CoSi2TiZr in I-4m2, Hf_Zr, 1 in 5 by GGA-PBEsol => density of states within about 0.4 eV of the Fermi energy 0.850 states/eV per atom, spin polarisation of the electronic states near the Fermi level 20.01 %, total spin magnetic moment of the cell 5.089 Bohr magnetons, maximum local spin moment 0.619 Bohr magnetons
Cd6S5Se in Cm by r2SCANh => calculated energy band gap 2.03 eV
ClI3K4 in Pm-3m by PBE+D3(BJ) (remark: doubtful: the cell and its end members may not have kept one structure) => enthalpy of mixing ΔH_mix from the Fm-3m end members KI and KCl 35.28 meV atom⁻¹
NbO6Pb2Ti in P4/mmm, vanadium on the Ti site, 1 in 4 by LDA => substitutional energy 1.85 eV
Sb2S3 in R-3m, sheet, 3 layers by PBE+D3(BJ) => electron effective mass m* 0.15 mₑ
PdPtSi2 in Pmn21, (100) face, 7.1 Å film by GGA-PBEsol => surface energy per unit area 1.68 J/m2
PdSSe in Pca21, (100) face, 11.5 Å film by GGA-PBEsol => surface energy per unit area 0.63 J/m2
Co, (111) thin film, about 10 Å thick, with Ru for the outermost Co by GGA-PBE => vacuum work function 5.21 eV
Pt2GeSi in Pmn21, (100) surface, 3.6 Å film by GGA-PBE (remark: doubtful: it includes the strain energy of another functional's geometry) => surface energy per unit area 0.87 J/m2
C54 Si2Ti, (001) face, 6.4 Å film by r²SCAN => vacuum work function 3.79 eV; vs measured: Si2Ti (Fddd): work function = 4 eV (approximate mid-value of reported values)
GaAlP2 in I-42d, (110) surface, 7.7 Å film by r2SCAN+D3(BJ) => surface energy per unit area 1.12 J/m2
NiSn8Zn in C222 by PET-OMat-S (machine-learned potential) => bulk modulus B_0 47 GPa
Mo3N4Ta3 in P4mm, P_N (site 3 of 4), 12.5% P by GGA-PBEsol => unit-cell parameter a 2.989 Å, c 14.25 Å, average distance from the dopant site to its 6 nearest neighbors 2.695 Å, atomic volume change ΔΩ/Ω_0 11.91 %
B2BaCuO5 in C2, O_i^{×}, 27-atom cell, from the pure elements by SevenNet-l3i5+D3(BJ) (machine-learned potential) => E_form 0.53 eV
KRb3Bi8 in P-4m2 by PET-MAD-S 1.6 (machine-learned potential) => elastic Debye temperature θ_D 120.8 K
NTa in P-62m, (10-10) face, 10.5 Å film by GGA-PBEsol => vacuum work function 3.89 eV; vs measured: NTa (phase not stated): work function = 4.3 eV (film, approximate, gate metal)